Task: estimate the N12 result for TiZr3Se [Pm-3m, No. 221].
Answer: lowest Γ-point phonon frequency excluding acoustic modes (imaginary reported as negative) -50.38 1/cm

Task: estimate the PET-MAD-S 1.6 (machine-learned potential) result for Zn3BeS4 [P-43m, No. 215].
Answer: lowest Γ-point phonon frequency excluding acoustic modes (imaginary reported as negative) 98.51 1/cm

Q: What does r2SCAN+D3(BJ) give for C6H14O5 [C2, No. 5] (under 4.5 GPa pressure)?
A: The lowest Γ-point phonon frequency excluding acoustic modes (imaginary reported as negative) is 73.07 1/cm.

Q: What does vdW-DF-C09 give for CTe2 [Cmce, No. 64]?
A: The lowest Γ-point phonon frequency excluding acoustic modes (imaginary reported as negative) is 45.19 1/cm.

Task: estimate the SevenNet-0 (machine-learned potential) result for CSi7 [P-4m2, No. 115].
Answer: lowest Γ-point phonon frequency excluding acoustic modes (imaginary reported as negative) 127.3 1/cm

Q: What does rVV10 give for SnGeSeTe [R3m, No. 160]?
A: The lowest Γ-point phonon frequency excluding acoustic modes (imaginary reported as negative) is 34.75 1/cm.

Task: estimate the DFT (PBEsol) result for ZnFe5 [Cmmm, No. 65].
Answer: lowest Γ-point phonon frequency excluding acoustic modes (imaginary reported as negative) 91.62 1/cm

Task: estimate the DFT (PBEsol) result for AlFeMnW [F-43m, No. 216].
Answer: lowest Γ-point phonon frequency excluding acoustic modes (imaginary reported as negative) 188.1 1/cm

Q: What does DFT-LDA give for RhCaRbF6 [F-43m, No. 216]?
A: The lowest Γ-point phonon frequency excluding acoustic modes (imaginary reported as negative) is -161.2 1/cm.

Task: estimate the DFT (PBEsol) result for HfAc2N2O2 [I4/mmm, No. 139].
Answer: lowest Γ-point phonon frequency excluding acoustic modes (imaginary reported as negative) -43.90 1/cm, reflectivity at 589 nm 21.69 %, n at 589 nm 2.739, k at 589 nm 0.104, n at 193 nm 2.600 and k at 193 nm 1.738

Task: estimate the rVV10 result for Fe4CuV5 [P4/mmm, No. 123].
Answer: lowest Γ-point phonon frequency excluding acoustic modes (imaginary reported as negative) 71.88 1/cm

Q: What does EAM (force field) give for Al2Au2Co [I4/mmm, No. 139]?
A: The lowest Γ-point phonon frequency excluding acoustic modes (imaginary reported as negative) is 59.44 1/cm.

Q: What does DFT (PBEsol) give for LiB [P63/mmc]?
A: The lowest Γ-point phonon frequency excluding acoustic modes (imaginary reported as negative) is 111.1 1/cm.

Q: What does GFN1-xTB (tight binding) give for SiGe [P-6m2, No. 187] (biaxial ε∥ = -1.5%, (10-10) plane)?
A: The lowest Γ-point phonon frequency excluding acoustic modes (imaginary reported as negative) is 46.82 1/cm.

Q: What does r2SCAN+D3(BJ) give for C2H4Sb4 [Cc, No. 9] (under 1.5 GPa pressure)?
A: The lowest Γ-point phonon frequency excluding acoustic modes (imaginary reported as negative) is 55.02 1/cm.

Q: What does rVV10 give for Mo2SnSe8 [P-3m1, No. 164]?
A: The lowest Γ-point phonon frequency excluding acoustic modes (imaginary reported as negative) is -34.56 1/cm.

Q: What does r2SCAN meta-GGA give for ScSeTe [P-1, No. 2]?
A: The lowest Γ-point phonon frequency excluding acoustic modes (imaginary reported as negative) is 56.80 1/cm.

Q: What does DFT (PBEsol) give for AlCuFe2C [P4/mmm, No. 123]?
A: The lowest Γ-point phonon frequency excluding acoustic modes (imaginary reported as negative) is 102.8 1/cm.

Q: What does PET-OMat-S (machine-learned potential) give for Cd3MgSSe3 [P3m1, No. 156]?
A: The lowest Γ-point phonon frequency excluding acoustic modes (imaginary reported as negative) is 29.93 1/cm.

Task: estimate the PET-OMat-S (machine-learned potential) result for Rh2ScLuTe2 [P-4m2, No. 115].
Answer: lowest Γ-point phonon frequency excluding acoustic modes (imaginary reported as negative) 107.5 1/cm

Task: estimate the DFT (PBEsol) result for Ag8Pb [I4/mmm].
Answer: lowest Γ-point phonon frequency excluding acoustic modes (imaginary reported as negative) 67.59 1/cm

Task: estimate the GAM result for Al2In4PAs5 [P3m1, No. 156].
Answer: lowest Γ-point phonon frequency excluding acoustic modes (imaginary reported as negative) 30.70 1/cm

Task: estimate the PET-OMat-S (machine-learned potential) result for PbSn3Pd2 [Pn-3m, No. 224].
Answer: lowest Γ-point phonon frequency excluding acoustic modes (imaginary reported as negative) 32.62 1/cm

Task: estimate the DFT (PBEsol) result for Fe2UP2 [P4/nmm, No. 129].
Answer: lowest Γ-point phonon frequency excluding acoustic modes (imaginary reported as negative) 72.55 1/cm